Compound; Space group; Method; Result
Na₄Co₅S₁₀; C2/m; DFT-r2SCAN; S p character at EF 61 %
Na5V3O8; P1; r²SCAN+rVV10; net magnetic moment μ 0.25 Bohr magnetons per atom
Mn2NiSn6; I4/m; DFT-r2SCAN; net magnetic moment μ 0.00 Bohr magnetons per atom
Tl₂PbCr₂O₈; R3̄m; DFT-HSE06; calculated smallest direct band-gap energy Eg,dir 3.23 eV
Y₂ScIn₃; P3̄m1; DFT-PBE; ΔHf -0.47 eV atom⁻¹
NaCa₄Mg₄In; P4/m; DFT-r2SCAN; net magnetic moment μ 0.00 Bohr magnetons per atom
Rb₄Ti₃F₁₃; I4̄; r²SCAN+U; ΔHf -3.45 eV atom⁻¹
ScZrTe2; P63/mmc; DFT-r2SCAN; net magnetic moment μ 0.00 Bohr magnetons per atom